Computed values

lithium carbide (Immm) by r²SCAN+rVV10 -> density ρ 1.36 g cm⁻³, signed distance to the hull of all other phases (positive above) 21 meV/atom, atomization energy per atom 4.73 eV/atom; vs experiment: density = 1.3 g/cm³ (orthorhombic)
rhombohedral LaOF (R-3m) by r²SCAN+rVV10 -> density ρ 6.10 g cm⁻³, signed distance to the hull of all other phases (positive above) -54 meV/atom, atomization energy per atom 6.86 eV/atom; vs experiment: LaOF (CaF2 type, Fm-3m): density = 6 g/cm³ (X-ray density from lattice constants, X-ray diffraction)
Hf2Ru3Sb2 (R3m) by r²SCAN+rVV10 -> density ρ 11.96 g cm⁻³, signed distance to the hull of all other phases (positive above) -55 meV/atom, atomization energy per atom 6.26 eV/atom
ZrIrSb (F-43m) by DFT-r2SCAN -> density ρ 10.61 g cm⁻³, signed distance to the hull of all other phases (positive above) -350 meV/atom, atomization energy per atom 6.23 eV/atom